| Formula | System | Theory | Remark | Result |
|---|---|---|---|---|
| monoclinic HfO2(-111) hydroxylated to 2.3 bridged and 2.3 terminal OH groups/nm² | surface O atom (bonded to 2 Hf, and to Hf of the adsorbate; 0.6 Å below the adsorbate-free surface's top heavy atom) beside intact adsorbed HfI4, adsorbate coverage of 0.76 per nm² | PBEsol ΔSCF on r²SCAN+rVV10 geometries | its lab check passed, but had no case like this; at best metastable, as a reacted form is lower; a bond of the surface opens | EB(O 1s) (adsorbate-free surface E_vac = 0, calibrated to one experimental line) 535.94 eV; O 1s chemical shift referenced to the substrate's own O 1s line 0.59 eV |
| bare Mo(110) | O atom (bonded to 2 H, and to Mo of the surface) of intact adsorbed H2O, coverage 0.89 per nm² | r²SCAN ΔSCF on r²SCAN+rVV10 geometries | at best metastable, as a reacted form is lower | binding energy of the O 1s photoemission line (zero at the Fermi level, calibrated using one measured line) 533.64 eV |
| a-InGaZnO4 functionalized with OH at 6.9 groups/nm² | surface O atom (bonded to Zn and Ga, and to C of the adsorbate; 0.4 Å below the adsorbate-free surface's top heavy atom) beside intact adsorbed hexafluoroacetylacetone (enol), adsorbate coverage of 0.86 per nm² | PBEsol ΔSCF on r²SCAN+rVV10 geometries | its lab check passed, but had no case like this; one small patch, and a learned potential made the glass; the surface is metastable, as it has a lower form; at best metastable, as a reacted form is lower; a bond of the surface opens | EB(O 1s) (adsorbate-free surface E_vac = 0, calibrated to one experimental line) 536.65 eV; O 1s chemical shift referenced to the substrate's own O 1s line 2.01 eV |
| α-cristobalite SiO2(101) with 4.9 single silanols per nm² | surface O atom (bonded to H and Si, and to Mo of the adsorbate; donating an H bond to O; 0.1 Å below the adsorbate-free surface's top heavy atom) beside the adsorbed product of the step O-MoCl4* + MeOH → O-MoCl3(OMe)* + HCl (earlier: MoCl5 binds at O-H and loses Cl as HCl), coverage 0.61 per nm² | HSE06 ΔSCF on r²SCAN+rVV10 geometries | its lab check passed, but had no case like this; the product may have lower forms | EB(O 1s) (adsorbate-free surface E_vac = 0, calibrated to one experimental line) 539.06 eV; O 1s chemical shift referenced to the substrate's own O 1s line 1.11 eV |
| bare α-Al2O3(0001) | O atom (bonded to C, and to Al of the surface; one of 2 alike) of intact adsorbed CO2, coverage 0.73 per nm² | HSE06 ΔSCF on r²SCAN+rVV10 geometries | - | EB(O 1s) (adsorbate-free surface E_vac = 0, calibrated to one experimental line) 538.17 eV; O 1s chemical shift referenced to the substrate's own O 1s line 2.93 eV |
| H-covered Si(100)-p(2×1) with all dimers doubly occupied (one H per dimer Si) | O atom (in C5H13O2Si; bonded to C and Si; one of 2 alike) of the adsorbed product of the step Si-H* + Si(nPr)(OMe)3 → Si-Si(nPr)(OMe)2* + MeOH, adsorbate coverage of 0.85 per nm² | PBEsol ΔSCF on r²SCAN+rVV10 geometries | its lab check passed, but had no case like this; the product may have lower forms | EB(O 1s) (adsorbate-free surface E_vac = 0, calibrated to one experimental line) 536.75 eV |
| hydroxylated monoclinic ZrO2(-111) surface (4.5 bridging OH/nm²) | surface O atom (bonded to H and Zr, and to Ru of the adsorbate; 0.4 Å above the adsorbate-free surface's top heavy atom) beside intact adsorbed RuO4, adsorbate coverage of 0.75 per nm² | r²SCAN ΔSCF on r²SCAN+rVV10 geometries | its lab check passed, but had no case like this; a bond of the surface opens | EB(O 1s) (adsorbate-free surface E_vac = 0, calibrated to one experimental line) 536.12 eV; O 1s chemical shift referenced to the substrate's own O 1s line 1.46 eV; O 1s BE shift from the substrate line (initial-state part only) 0.53 eV; final-state relaxation term in BE(O 1s) − BE(substrate O 1s) 0.93 eV |
| clean Ir(111) | O atom (bonded to H and C, and to Ir of the surface; donating an H bond to O) of intact adsorbed acetylacetone (enol), adsorbate coverage of 0.98 per nm² | r²SCAN ΔSCF on r²SCAN+rVV10 geometries | its lab check passed, but had no case like this | binding energy of the O 1s photoemission line (zero at the Fermi level, calibrated using one measured line) 532.07 eV |
| clean Ru(0001) | O atom (in C5H7CuO2; bonded to C and Cu) of the adsorbed product of the step Cu(acac)2 → Cu(acac)* + acac*, adsorbate coverage of 0.99 per nm² | RPBE ΔSCF on r²SCAN+rVV10 geometries | its lab check passed, but had no case like this; the product may have lower forms | binding energy of the O 1s photoemission line (zero at the Fermi level, calibrated using one measured line) 531.10 eV |
| bare RuAl(110) | O atom (in C4O4W; bonded to C; one of 2 alike) of reacted W(CO)6 (split into C4O4W (on Al and Ru) and 2 × CO (on Ru)), coverage 1.00 per nm² | r²SCAN ΔSCF on r²SCAN+rVV10 geometries | its lab check passed, but had no case like this; other products may be lower; a charge-transfer final state, so the main line may lie higher | binding energy of the O 1s photoemission line (zero at the Fermi level, calibrated using one measured line) 532.01 eV |
| hydroxylated wz-ZnO(0001) (5.6 μ-OH nm⁻²) | surface O atom (bonded to H and Zn, and to Ga of the adsorbate; donating an H bond to O; 0.4 Å above the adsorbate-free surface's top heavy atom) beside the adsorbed product of the step O-H* + GaMe3 → O-GaMe2* + CH4, adsorbate coverage of 0.92 per nm² | r²SCAN ΔSCF on r²SCAN+rVV10 geometries | its lab check passed, but had no case like this; the slab has an unscreened polarization field; the slab's own field lowers the top's lines by roughly 0.2 eV against the substrate's; the product may have lower forms | EB(O 1s) (adsorbate-free surface E_vac = 0, calibrated to one experimental line) 534.46 eV; O 1s chemical shift referenced to the substrate's own O 1s line 1.18 eV; O 1s BE shift from the substrate line (initial-state part only) 0.11 eV |
| clean TiN(100) surface | O atom (bonded to H and C; donating an H bond to N) of intact adsorbed EtCOOH, adsorbate coverage of 0.86 per nm² | PBEsol ΔSCF on r²SCAN+rVV10 geometries | its lab check passed, but had no case like this; at best metastable, as a reacted form is lower; the hole is probably overscreened in this small cell | binding energy of the O 1s photoemission line (zero at the Fermi level, calibrated using one measured line) 533.67 eV |